We ran r2SCAN meta-GGA on vacancy-mediated migration of Mn in tungsten carbide in P-6m2 (at a C lattice site with a paired C vacancy, rich limits bounded by the pure elements or by spontaneously forming vacancies, no competing compounds included) (remark: this method missed its lab check; diffusion in real samples may be far faster) and found that its activation energy of diffusion with equilibrium vacancies, W-rich is 5.50 eV and its activation energy of diffusion with equilibrium vacancies, C-rich is 5.96 eV.
We ran r2SCAN meta-GGA on vacancy-mediated migration of Mn in tantalum carbide in Fm-3m (at a C lattice site with a paired C vacancy, rich limits bounded by the pure elements or by spontaneously forming vacancies, no competing compounds included) (remark: this method missed its lab check; diffusion in real samples may be far faster) and found that its activation energy of diffusion with equilibrium vacancies, Ta-rich is 1.99 eV and its activation energy of diffusion with equilibrium vacancies, C-rich is 2.62 eV.
When Co migration by the vacancy mechanism in Ti2AlC in P63/mmc (on Al's site, paired with a vacancy of Al) is calculated with optB86b-vdW on r²SCAN geometries (remark: the same calculation in r2SCAN missed its lab check; a lower path may be missing; diffusion in real samples may be far faster), the activation energy of diffusion with equilibrium vacancies, referenced to bulk Al is 3.57 eV.
When Au migration by the vacancy mechanism in TiAl3 in I4/mmm (on Al's site, paired with a vacancy of Al, rich limits set by the pure elements or spontaneous vacancies, ignoring other compounds) is calculated with optB86b-vdW on r²SCAN geometries (remark: the same calculation in r2SCAN missed its lab check; diffusion in real samples may be far faster), the activation energy of diffusion with equilibrium vacancies, Ti-rich is 2.79 eV and the activation energy of diffusion with equilibrium vacancies, Al-rich is 3.32 eV.
When vacancy-mediated migration of Li in cobalt disilicide in Fm-3m (at a Si lattice site with a paired Si vacancy, rich limits bounded by the pure elements or by spontaneously forming vacancies, no competing compounds included) is calculated with r2SCAN meta-GGA (remark: this method missed its lab check; an upper bound; a lower path may be missing; diffusion in real samples may be far faster), the activation energy of diffusion with equilibrium vacancies, Co-rich is 3.26 eV and the activation energy of diffusion with equilibrium vacancies, Si-rich is 3.88 eV.
When In migration by the vacancy mechanism in TiSi2 in Fddd (on Si's site, paired with a vacancy of Si, axes a < b < c, rich limits set by the pure elements or spontaneous vacancies, ignoring other compounds) is calculated with optB86b-vdW on r²SCAN geometries (remark: the same calculation in r2SCAN missed its lab check; diffusion in real samples may be far faster), the activation energy of diffusion with equilibrium vacancies, Ti-rich is 2.13 eV and the activation energy of diffusion with equilibrium vacancies, Si-rich is 2.96 eV.
When vacancy-mediated migration of Sn in nickel monosilicide in Pnma (substitutional on the Si site, paired with a Si vacancy, b < a < c setting, chemical potentials limited by the elemental phases or spontaneous vacancy formation, competing compounds neglected) is calculated with PBEsol on r²SCAN geometries (remark: the same calculation in r2SCAN missed its lab check; an upper bound; diffusion in real samples may be far faster), the activation energy of diffusion with equilibrium vacancies, Ni-rich is 2.16 eV and the activation energy of diffusion with equilibrium vacancies, Si-rich is 3.34 eV.
When Ta vacancy hopping in tantalum disilicide in P6_222 (self-diffusion, X-rich limits taken at the pure elements or where vacancies form spontaneously, without other compounds of the system) is calculated with optB86b-vdW on r²SCAN geometries (remark: the same calculation in r2SCAN missed its lab check; diffusion in real samples may be far faster), the activation energy of diffusion with equilibrium vacancies, Ta-rich is 8.47 eV and the activation energy of diffusion with equilibrium vacancies, Si-rich is 7.11 eV.